DFT results

formula & symmetry & case & observed & theory & calculated band gap [eV] \\
\hline
α-quartz SiO$_{2}$ & - & (0001) plane strained biaxially by -0.8% & unstrained SiO2 (quartz, P3121): band gap = 9.0 eV (approximate) & DFT-LDA & 6.0 \\
SnSiO$_{4}$ & P2$_{1}$/c, #14 & - & - & r2SCAN meta-GGA & 2.9 \\